zinc blende AlN with Ca on 4.17% of the cation sites and Zr on 4.17% of the cation sites, stress-free, one quasi-random Al44Ca2Zr2N48 cell by HSE06 on r2SCAN+rVV10 geometries (remark: this method missed its lab check) -> theoretical band gap (counting any defect levels) 3.17 eV
HfO2 (polar orthorhombic Pca2₁) doped with Mg on 3.12% of the cation sublattice and charge-balanced by vacancies on 1.56% of O sites, (001) film at -1% biaxial strain, one quasi-random Hf31MgO63 cell, uniform polarization reversal with the polar and spacer layers swapping roles by HSE06 on r2SCAN+rVV10 geometries -> theoretical band gap (at the transition state) 5.76 eV
wurtzite-structure GaN containing 25 at.% magnesium and 25 at.% titanium relative to total cations, stress-free, one quasi-random Ga24Mg12Ti12N48 cell by DFT-HSE06 (remark: this method missed its lab check) -> theoretical band gap (counting any defect levels) 2.78 eV
tetragonal (P42/nmc) Hf0.5Zr0.5O2 co-doped with Y on 6.25% and Ti on 3.12% of the cation sites, with compensating vacancies on 1.56% of the O sites, stress-free, one quasi-random Zr15Hf14Y2TiO63 cell by DFT-PBEsol (remark: not checked against measurements) -> theoretical band gap (counting any defect levels) 3.61 eV
wurtzite-type AlN with indium on 8.33% of the cation sites, segregated to every second (0001) plane, stress-free, Al44In4N48 cell by DFT (LDA) (remark: the same calculation in HSE06 missed its lab check) -> theoretical band gap (counting any defect levels) 3.55 eV
monoclinic (P21/c) HfO2 with Ba on 3.12% of the cation sites and compensating vacancies on 1.56% of the O sites, clamped to the polar phase's (001) plane at -1% biaxial strain, in its own lowest orientation, one quasi-random Hf31BaO63 cell by r2SCAN+rVV10 (remark: not checked against measurements) -> theoretical band gap (counting any defect levels) 4.62 eV
Ce-doped m-HfO2 (P21/c), 12.5 cat% Ce, clamped to the polar phase's (111) plane at +2% biaxial strain, in its own lowest orientation, one quasi-random Hf28Ce4O64 cell by HSE06 on r2SCAN+rVV10 geometries (remark: not checked against measurements) -> theoretical band gap (counting any defect levels) 4.12 eV
anatase-type TiO2 containing 2 oxygen vacancies and 2 Ti-site Mg for every 8 formula units, lowest arrangement found, stress-free, space group P21 by HSE06 on r2SCAN+rVV10 geometries (remark: not checked against measurements; the anatase cell is probably only metastable; the anatase cell is partly reconstructed) -> theoretical band gap 5.03 eV
bilayer of H-MoSTe (S-Mo-Te from the bottom) on WSe2 in AbA BcB stacking, sites lettered from the bottom, anions in capitals, strained to a common lattice by HSE06 on r2SCAN+rVV10 geometries (remark: not checked against measurements) -> theoretical band gap 0.80 eV
Sc-Ta co-doped m-Hf0.5Zr0.5O2 (P21/c), 12.5 cat% Sc and 12.5 cat% Ta, stress-free, one quasi-random Hf12Zr12Sc4Ta4O64 cell by HSE06 on r2SCAN+rVV10 geometries (remark: not checked against measurements) -> theoretical band gap (counting any defect levels) 4.98 eV
Hf0.5Zr0.5O2 with the tetragonal P42/nmc structure, clamped to the polar phase's (111) plane at -2% biaxial strain, in its own lowest orientation, one quasi-random Hf16Zr16O64 cell by r2SCAN+rVV10 (remark: not checked against measurements; the tetragonal cell is distorted, and is tetragonal only on average) -> theoretical band gap 4.36 eV
wurtzite Al0.67Sc0.33N with Gd on 12.5% of the cation sites, stress-free, one quasi-random Al26Sc16Gd6N48 cell by HSE06 on r2SCAN+rVV10 geometries (remark: this method missed its lab check; 4f levels left out) -> theoretical band gap (counting any defect levels) 4.13 eV